## Ru at the Σ11 (113)[1-10] symmetric tilt grain boundary in fcc Rh, one solute atom per 0.84 nm²
DFT (PBEsol) results
remark: the same calculation in r2SCAN missed its lab check
minimum segregation energy over all sites, relative to a substitutional site in bulk Rh (negative if bound): -0.01 eV